{"formula": "cubic perovskite SrTiO3", "xc": "PBEsol+U", "ΔE relative to P4mm [meV atom⁻¹]": 0.000}